First-principles data

| Compound | Symmetry | Case | Method | Remark | Result |
|---|---|---|---|---|---|
| gaseous PtBr2(CO)2 | - | name: dibromodicarbonylplatinum | binary-encounter-Bethe (BEB) theory on G0W0 levels//ωB97X-D3(BJ) | not checked against measurements | k_ion (Maxwellian electrons, kBT = 2 eV) 7.3e-16 m³/s; k_ion (Maxwellian electrons, kBT = 3 eV) 5.5e-15 m³/s; k_ion (Maxwellian electrons, kBT = 5 eV) 3.2e-14 m³/s; k_ion (Maxwellian electrons, kBT = 10 eV) 1.5e-13 m³/s |
| enol tautomer of hexafluoroacetylacetone adsorbed on a bare aluminum (111) surface | - | coverage 0.91 per nm², intact | rev-vdW-DF2 | the same calculation in r2SCAN+rVV10 missed its lab check | E_ads (negative for stable adsorption) -1.74 eV |
| Al,Nb co-doped antipolar orthorhombic Pbca HfO₂ with 6.25% Al and 6.25% Nb on the cation sites | - | clamped to the polar phase's (001) plane at 0% biaxial strain, in its own lowest orientation, one quasi-random Hf28Al2Nb2O64 cell | r2SCAN+rVV10 | not checked against measurements | relative energy with respect to the ferroelectric Pca2_1 film 7.8 meV per formula unit |
| unsupported (100) nanosheet comprising 5 cationic layers of orthorhombic Pbcn-HfO₂ | - | indexed on a 4.9 × 5.7 × 5.2 Å cell, bare | HSE06 on r2SCAN+rVV10 geometries | not checked against measurements; it may have no barrier to the lower form; only metastable | surface energy σ (mean of both faces) 1.94 J m-2; ΔE vs. bulk monoclinic (P21/c) 785.2 meV per cation; abs(E_vac(top face) − E_vac(bottom face)) 0.00 eV |
| a-InGaZnO (In:Ga:Zn = 1:4:1) | - | O atom (neighbours Ga at 1.80 Å (which has 4 O), Ga at 2.04 Å (5 O), In at 2.14 Å (6 O)), defect-free, quenched sample 1, 1 eV broadening, energy scale calibrated to ZnO's measured peak | r2SCAN with a full core hole | such values missed their lab check; a learned potential made the glass | O K-edge absorption threshold (taken at a cross-section of 0.25 Mb) 531.79 eV; normalized first moment of the O K-edge XAS spectrum over 528–548 eV 538.54 eV; E_peak (O K-edge XAS, peak 1 of 5) 534.5 eV; energy of the 2nd of 5 peaks in the O K-edge XANES 538.2 eV; energy position of peak 3 of 5 in the O K-edge absorption spectrum 540.0 eV; energy position of peak 4 of 5 in the O K-edge X-ray absorption near-edge structure 541.9 eV |
| the reaction PH* → H* + P* on Pt(111) | - | - | r2SCAN+rVV10//rev-vdW-DF2 | the same calculation in rev-vdW-DF2 missed its lab check; the saddle is mainly another motion than the bond's breaking | forward activation barrier from the adsorbed reactant 0.63 eV |
| a-Al₂O₃ (7.2 OH/nm²) | - | band of the bend of OH bonded to two Al (the 4th highest in wavenumber of 4 such; one mode per cell) at the reacting site after the step O-H* + HfCl4 → O-HfCl3* + HCl, 1.1 nm² cell | r2SCAN+rVV10 | such values missed their lab check in r2SCAN+rVV10; one small patch, and a learned potential made the glass; other bonds also changed, which the equation doesn't show; the product may have lower forms | harmonic vibrational wavenumber ν̃ 748 1/cm; harmonic wavenumber after deuteration (H → D) 567 1/cm |
| monoclinic zirconium oxide | P2₁/c | defect pair of a substitutional chlorine impurity at the oxygen site and a substitutional magnesium impurity at the zirconium site, charge -2, spin 1/2, on the O site with 3 Zr at a mean 2.09 Å, about C1 symmetry, nucleus: Zr with 7 O at 2.05 to 2.29 Å, 3.29 Å from the atom with the most spin | PBEsol on HSE06 geometries | hardly checked against measurements for such a metal; much of the isotropic part may be the PAW potential's error; the isotropic part is numerically unsure by about 3 MHz; the orbital term is left out, and may be large; the isotropic part lacks core polarization | ⁹¹Zr isotropic hyperfine coupling constant 6.89 MHz |
| wurtzite gallium(III) nitride | P6₃mc | defect pair of a substitutional tin impurity at the gallium site and a gallium vacancy defect, charge +1, spin 3/2, about Cs symmetry, nucleus: Ga with 4 N at 1.92 to 1.95 Å, 3.91 Å from the atom with the most spin, mean of 2 alike | DD-PBE0 on HSE06 geometries | the ground state is unsure | ⁶⁹Ga quadrupole coupling constant -14.1 MHz; net spin within the atom's Voronoi cell -0.004 electrons |
| a-InGaZnO (In:Ga:Zn = 1:3:6) | - | O atom (bonded to 1 Ga and 2 Zn; to 1 Ga and 3 Zn without the defect; 3.13 Å from the defect) at interstitial H (charge +1; as a hydroxyl; nearest metals Zn at 2.3 Å, Zn at 2.4 Å, Zn at 2.5 Å, Zn at 2.6 Å and In at 2.8 Å) | r2SCAN meta-GGA | such values missed their lab check; a learned potential made the glass; includes a lasting rearrangement of the glass; the sign means little, as η is near 1 | oxygen-17 quadrupolar coupling C_Q 4.52 MHz; asymmetry parameter of the nuclear quadrupole interaction 0.95 |
| Ru(0001) (clean) | - | band of the symmetric Ru-N stretch of N bonded to two C and two Ru (mixed with the Ru-C stretch of CH2 bonded to N and Ru; one mode per cell) at the reacting site after the step NMe2* → MeN=CH2* + H* (earlier: NMe2 is adsorbed alone), 1.0 nm² cell | rev-vdW-DF2 | not checked against measurements; the product may have lower forms | IR intensity per cell from the dynamic dipole normal to the surface 0.1 km/mol |
| Al(CH3)2Cl adsorbed on Al/Ni-terminated NiAl(110) precovered with 1.2 iPr-dad per nm² | - | 1.64 nm² cell, iPr-dad: 1,4-diisopropyl-1,4-diazabutadiene | rev-vdW-DF2 | - | closest Al(ads)–Ni(surf) contact 2.50 Å; shortest bond from adsorbate Al to surface Al 3.00 Å; closest Cl(ads)–Al(surf) contact 2.51 Å; maximum Al–C bond distance in the adsorbate 2.00 Å; intramolecular Al–Cl bond length of the adsorbed species 2.39 Å |
| reaction Cu(Me-amd)* → Cu(CH3NC(CH3)NCH2)* + H* on Al-terminated θ-CuAl2(001) precovered with 15.7 Al per nm² | - | 1.46 nm² cell, Me-amd: N,N'-dimethylacetamidinate | harmonic transition-state theory on optB88-vdW//rev-vdW-DF2 | the same calculation in rev-vdW-DF2 missed its lab check on clean surfaces' barriers; the surface itself rearranges; an adsorbed state may be short-lived; no saddle was found on the path; may be too fast, as any rise to the separated fragments isn't counted | log₁₀ of the forward rate constant kf (s⁻¹) at 200 °C -0.9; log₁₀ of the forward rate constant kf (s⁻¹) at 300 °C 1.6; log₁₀ of the forward rate constant kf (s⁻¹) at 400 °C 3.4 |
| C-type yttrium(III) oxide | - | substitutional zinc impurity at the yttrium site, on the Y site with 6 O neighbours at a mean 2.28 Å, net spin 1 μB at charge 0 and 0 μB at charge -1 | HISS | the same atoms are lower as another defect; such values missed their lab check | vertical luminescence energy for conduction-band electron capture, initial defect charge 0 3.39 eV; E_opt (vertical), electron photoionization to the conduction band from charge -1 6.05 eV |
| S-doped 3C-SiC (F-43m) with 3.12% of the C sites substituted (1.5×10²¹ cm⁻³) | - | periodic array of neutral dopants, at the undoped r2SCAN lattice, no spin-orbit coupling | LAK on r2SCAN geometries | the same calculation in HSE06 missed its lab check | m*e,opt of the undoped host in the RBA at matched carrier density 0.419 m₀; bare plasma frequency ωp of the pristine host under rigid-band n-type doping to the same carrier density 3.15 eV |
| isolated Sb adatom on the bare ZrN(100) surface | - | unreacted with the surface | r2SCAN+rVV10 | this method missed its lab check | −E_ads, relative to the free atom (positive for stable adsorption) 3.49 eV |